Calculated properties

We ran DFT (PBEsol) on the Σ55 (9-52)[11-2] symmetric tilt grain boundary in bcc Ta (remark: the same calculation in r2SCAN missed its lab check; may depend on the cell's size) and found that its grain boundary energy is 1.421 J/m².

When hexagonal Ba5Ga5Pb (space group P-6m2, #187) (r2SCAN structure) is calculated with HSE06 hybrid DFT, the ballistic conductance per area (across the (0001) plane) is 0.155 ×10¹⁵ S/m², the ballistic conductance per area (across the (10-10) plane) is 0.196 ×10¹⁵ S/m², the ballistic conductance per area (across the (11-20) plane) is 0.208 ×10¹⁵ S/m² and the ballistic conductance per area (across the (10-11) plane) is 0.205 ×10¹⁵ S/m².

We ran optB88-vdW//rev-vdW-DF2 on H2 adsorbed on Mo(110) precovered with 10.7 F per nm² (1.12 nm² cell) (remark: the same calculation in rev-vdW-DF2 missed its lab check on clean surfaces; an adsorbed state may be short-lived; the layer has a lower arrangement that the search missed) and found that its adsorption energy (negative if bound) is -0.23 eV.

We ran LAK on cubic Li2IrIn (space group F-43m, #216) (remark: not checked against measurements) and found that its product ρλ of resistivity and mean free path (constant mean free path) is 11.5 ×10⁻¹⁶ Ω m².

We ran ωB97X-D3(BJ) on the reactant complex of the gas-phase protolysis MoO2Cl2 + HCOOH → MoO2(HCOO)Cl + HCl (singlet) and found that its Mo-Cl distance (bond that the reaction breaks) is 2.28 Å, its Mo-Cl Mayer bond order (bond that the reaction breaks) is 1.02, its H-O distance (bond that the reaction breaks) is 0.99 Å, its H-O Mayer bond order (bond that the reaction breaks) is 0.91, its Mo-O distance (bond that the reaction forms) is 2.34 Å and its Mo-O Mayer bond order (bond that the reaction forms) is 0.27.

We ran optB88-vdW//rev-vdW-DF2 on SiClCH3 on the Si/Ti-terminated (0001) surface of Ti5Si3 (remark: the same calculation in rev-vdW-DF2 missed its lab check; the program warned about an electronic state; some starts fell apart, so it may be short-lived) and found that its formation energy (against CH4(g), SiH4(g), HCl(g) and H2(g)) is -2.32 eV.

When orthorhombic rhodium silicide (space group Pnma, #62) (stoichiometric crystal) is calculated with PBEsol + transition-state theory with r2SCAN vibrations (remark: the same calculation in r2SCAN missed its lab check on diffusion in compounds; a lower path may exist), the Arrhenius activation energy at 300 °C of the net-transport (not tracer) diffusivity of Rh (along b) is 4.03 eV, the log10 of the net-transport (not tracer) diffusivity of Rh in cm²/s at 100 °C (along b) is -54.1, the log10 of the net-transport (not tracer) diffusivity of Rh in cm²/s at 300 °C (along b) is -35.1 and the log10 of the net-transport (not tracer) diffusivity of Rh in cm²/s at 400 °C (along b) is -29.8.

We ran r2SCAN+rVV10 on rescaled rev-vdW-DF2 geometries on substitutional S at the Si site 0.6 Å below the Co/Si-terminated CoSi(100) surface (S relaxes off the site) (remark: the same calculation in rev-vdW-DF2 missed its lab check on pure metals; the slab may have a lower magnetic state) and found that its segregation energy (from the like site 4.4 Å deep, negative if this site is favored) is -1.82 eV.

We ran r2SCAN+rVV10 on wz-GaN with a cation-site Lu concentration of 25% (stress-free, one quasi-random Ga36Lu12N48 cell) (remark: this method missed its lab check) and found that its optical permittivity perpendicular to c is 5.74 and its optical permittivity along c is 5.87.

We ran r2SCAN meta-GGA on W_{i} in gallium nitride (net spin 0 μB at charge +6 and 1 μB at charge +5, in a metastable form at charge +5) (remark: the same atoms are lower as another defect; an unsure charge correction; one charge would lose its carrier to a band; such barriers missed their lab check, and real ones can be far lower) and found that its classical capture barrier from the configuration-coordinate curves (hole capture at charge +5) is 0.25 eV and its Marcus capture barrier (hole capture at charge +5) is 0.24 eV.

When an isolated pair of neutral C and K atoms (lowest electronic state found, relative to the separate atoms) is calculated with scalar-relativistic MP2 (remark: not checked against measurements), the interaction energy (0.8 Å apart) is 73.51 eV, the interaction energy (0.9 Å apart) is 43.97 eV, the interaction energy (1 Å apart) is 26.86 eV, the interaction energy (1.1 Å apart) is 16.95 eV, the interaction energy (1.2 Å apart) is 11.13 eV and the interaction energy (1.3 Å apart) is 7.605 eV.

When the process LuH3(g) + e⁻ → LuH2(g) + H⁺(g) + 2e⁻ is calculated with PBE0-D3(BJ)//ωB97X-D3(BJ) (remark: not checked against measurements), the thermochemical threshold energy at 0 K is 16.53 eV.